| Compound | System | Functional | Remark | Result |
|---|---|---|---|---|
| pristine GaN (101̄0) facet | Al atom (bonded to O and 2 C, and to N of the surface) of intact adsorbed AlMe2(OiPr), surface concentration Γ = 1.01 nm⁻² | r2SCAN+rVV10 | at best metastable, as a reacted form is lower | d_Al-O 1.86 Å; d_Al-C 1.97 Å; Al–N bond length to the surface 1.93 Å; z − z(top heavy atom of the adsorbate-free surface) 1.9 Å |
| hydroxylated α-Al₂O₃(0001) termination with 15.3 μ-OH/nm² | Al atom (in C6H14AlO2; bonded to 2 O, and to 3 O of the surface) of the adsorbed product of the step O-H* + Al(OiPr)3 → O-Al(OiPr)2* + iPrOH, surface concentration Γ = 0.73 nm⁻² | r2SCAN+rVV10 | the product may have lower forms | d_Al-O 1.80 Å; distance from Al to the nearest surface O atom 1.73 Å; distance from Al to the farthest surface O atom bonded to it 2.00 Å; z − z(top heavy atom of the adsorbate-free surface) 1.0 Å |